{"compound": "w-AlN", "system": "Sr_Al defect, spin magnetic moments of 2 and 1 μB in charge states +1 and 0, respectively", "method": "DFT-HSE06", "mass-weighted atomic displacement between the relaxed +1 and 0 charge states [amu^½ Å]": 1.95, "maximum displacement of any atom between the q = +1 and q = 0 geometries [Å]": 0.16}
{"compound": "(100) silicon with a 2×1 dimer reconstruction and every dimer atom singly H-terminated", "system": "etch step (*Si)2(*SiH)SiH → the surface without it + SiH2(g) (SiH2 leaving, with its neighbour's H), in-plane cell area of 1.18 nm²", "method": "r2SCAN+rVV10", "remark": "the saddle covers only part of the step", "dipole change Δμ per cell along the outward surface normal (TS minus starting surface) [e Å]": 0.01, "Hirshfeld charge of the reacting H in the TS [e]": -0.06}
{"compound": "HfZrO4", "space_group": "Pc", "system": "N on O's site next to N on O's site, an ordered alloy, in its lowest form at each charge", "method": "DFT-HSE06", "remark": "the spin is unsure; not checked against measurements", "ΔE^f (q = +2, E_F = E_v, hydrostatic, ΔV/V_0 = -1.5%) [meV]": 156, "ΔE^f (q = +2, E_F = E_v, hydrostatic, ΔV/V_0 = +1.5%) [meV]": -163, "ΔE_form (-2% biaxial strain, (001) plane, q = +2, E_F at VBM) [meV]": 226, "ΔE_form (+2% biaxial strain, (001) plane, q = +2, E_F at VBM) [meV]": -230, "ΔE_f (q = +2, E_F = E_VBM) at -1% strain under uniaxial stress along [100] [meV]": 35, "ΔE_f (q = +2, E_F = E_VBM) at +1% strain under uniaxial stress along [100] [meV]": -34}
{"compound": "In substituting for Hf near the a-HfO2/a-InGa3Zn2O8 interface", "system": "interface 2, depth 5.7 Å into a-HfO2, 7 oxygen neighbors", "method": "DFT-r2SCAN", "remark": "one site in one model; one charge is only metastable; the glass itself may hold the carrier; includes a wider rearrangement of the stack; the same calculation in HSE06 missed its lab check", "0/-1 trap level above the valence band edge of amorphous InGa3Zn2O8 [eV]": -0.33}
{"compound": "Si0.5Ge0.5(100)-(2×1), with one H on each dimer atom, then modified (added O: 3.3 per nm²)", "system": "recoil ejection of SiH from the surface, kick along the outward normal to the group SiH as a whole, which has 1 Si-Ge and 2 Si-O bonds to the surface and whose Si lies 1.36 Å below the highest atom, 1.22 nm² cell at 0 K, one trajectory after a recoil of 15.58 eV", "method": "r2SCAN molecular dynamics", "perpendicular kinetic energy E_⊥ of SiH at 66.25 fs [eV]": 1.07, "perpendicular kinetic energy E_⊥ of SiH at 86.55 fs [eV]": 0.74}
{"compound": "Mo", "space_group": "Im-3m", "system": "cleavage fracture on a (100) plane decorated with Cr_Mo substitutional defects, Cr areal density 2.52 nm⁻², i.e. 1 per 4 in-plane primitive cells, uncharged cell, interlayer spacing 1.58 Å at the cut", "method": "PBEsol on rescaled r2SCAN geometries", "remark": "the same calculation in r2SCAN missed its lab check; may be of another magnetic state", "segregation energy per Cr atom from the bulk to the relaxed fracture surface (negative for an embrittler) [eV]": -0.27, "relative change in relaxed work of separation with respect to the pure crystal [%]": -1.5}
{"compound": "Al3Zr", "space_group": "I4/mmm", "system": "V_Al-O_i, V_Al at Wyckoff 4d, D0₂₃ (Al3Zr-type)", "method": "LAK + defect scattering theory", "remark": "not checked against measurements", "Δρ_0,avg/c in the dilute limit [μΩ cm per at.%]": 31.1}
{"compound": "SiHCl3 on Mo3Si(110) with Si termination and an I precoverage of 5.9 per nm²", "system": "A = 1.35 nm²", "method": "rev-vdW-DF2", "Bader charge on the adsorbate (net) [e]": -0.02, "change in surface work function after adsorption [eV]": -0.24, "highest harmonic vibrational frequency of the adsorbate [cm-1]": 2236}